Computed values

According to LAK on r2SCAN geometries, a Zn atom (neighbours O at 1.85, 1.90 and 1.95 Å; nearest metal Zn at 2.87 Å; 2.6 Å from the defect) at an O vacancy (charge +2; the missing O was bonded to 2 Ga and 2 Zn; nearest metals Zn at 2.1 Å, Ga at 2.2 Å, Ga at 2.5 Å, Zn at 2.6 Å and Zn at 3.1 Å) in amorphous oxide of Ga and Zn in the atomic ratio 1:2 (remark: such values missed their lab check; a learned potential made the glass; includes a lasting rearrangement of the glass) has a ⁶⁷Zn quadrupolar coupling constant C_Q of 51.3 MHz and an EFG asymmetry parameter η of 0.63.

According to HSE06 on r2SCAN geometries, a Zn atom (bonded to 4 O; 3.97 Å from the defect) at interstitial H (charge -1; as H on metal; nearest metals Zn at 1.7 Å, Zn at 1.7 Å, Zn at 1.9 Å, Zn at 3.1 Å and Zn at 3.2 Å) in amorphous oxide of In and Zn in the atomic ratio 1:5 (remark: such values missed their lab check; a learned potential made the glass; usually not the lowest form at this charge) has a ⁶⁷Zn quadrupolar coupling constant C_Q of 20.8 MHz.